crystal  symmetry  functional  result  experiment
Mg3Ni2Fe7O15F  R3m  r2SCAN meta-GGA  density ρ 4.67 g/cc; E_compound − E_competing phases 94 meV/atom; cohesive energy (E_coh) 5.13 eV per atom  -
Cu2Sc2O5  P21/m, monoclinic  r2SCAN+U  density ρ 4.67 g/cc; E_compound − E_competing phases 77 meV/atom  -
YZrO2N  Pna21, orthorhombic  r2SCAN meta-GGA  density ρ 5.75 g/cc; E_compound − E_competing phases 91 meV/atom; cohesive energy (E_coh) 7.13 eV per atom  -
Ba3V4Ag3  P21/m, monoclinic  r2SCAN meta-GGA  density ρ 5.62 g/cc; E_compound − E_competing phases 233 meV/atom; cohesive energy (E_coh) 3.27 eV per atom; electronic DOS g(E_F) 0.78 per eV per atom  -
TbInZrS5  Pnma, orthorhombic  r2SCAN+rVV10  density ρ 4.98 g/cc; E_compound − E_competing phases 71 meV/atom  -
CuTi2SbO6  Pbca  r2SCAN+rVV10  density ρ 5.47 g/cc; E_compound − E_competing phases 75 meV/atom; cohesive energy (E_coh) 5.81 eV per atom  -
ScMnInBi3  P3m1  r2SCAN+rVV10  density ρ 8.61 g/cc; E_compound − E_competing phases 28 meV/atom; electronic DOS g(E_F) 0.38 per eV per atom  -
Zn4TiO5  Pmn21, orthorhombic  r2SCAN+U  density ρ 5.44 g/cc; E_compound − E_competing phases 94 meV/atom  -
Cu3Zn2O5  P2/m  r2SCAN meta-GGA  density ρ 6.05 g/cc; E_compound − E_competing phases 65 meV/atom; cohesive energy (E_coh) 3.94 eV per atom  -
Ni2MoO5  P-1, triclinic  r2SCAN+U  density ρ 5.41 g/cc; E_compound − E_competing phases 100 meV/atom  -
ZrSi6  I41/amd  r2SCAN meta-GGA  density ρ 3.28 g/cc; E_compound − E_competing phases 322 meV/atom; cohesive energy (E_coh) 4.77 eV per atom; electronic DOS g(E_F) 0.53 per eV per atom  -
Bi2IrVTe6  P21  r2SCAN+rVV10  density ρ 7.90 g/cc; E_compound − E_competing phases 101 meV/atom; cohesive energy (E_coh) 3.53 eV per atom; electronic DOS g(E_F) 0.06 per eV per atom  -
AlB8  P-1, triclinic  r2SCAN meta-GGA  density ρ 2.64 g/cc; E_compound − E_competing phases 6 meV/atom; cohesive energy (E_coh) 5.94 eV per atom; electronic DOS g(E_F) 0.04 per eV per atom  -
Cu2IrO4  P2/m  r2SCAN meta-GGA  density ρ 8.25 g/cc; E_compound − E_competing phases 101 meV/atom; cohesive energy (E_coh) 4.50 eV per atom; electronic DOS g(E_F) 0.26 per eV per atom  -
Y4As2Se3  P63/mmc, hexagonal  r2SCAN+rVV10  density ρ 5.08 g/cc; E_compound − E_competing phases 112 meV/atom; cohesive energy (E_coh) 5.43 eV per atom  -
Bi2Se3  P21/m, monoclinic  r2SCAN+rVV10  density ρ 7.12 g/cc; E_compound − E_competing phases 13 meV/atom; cohesive energy (E_coh) 3.07 eV per atom  Bi2Se3 (R-3m): cohesive energy = 2.62 eV per atom (heats of formation); Bi2Se3 (paraguanajuatite, R-3m): density = 7.68 g/cm³ (single crystal)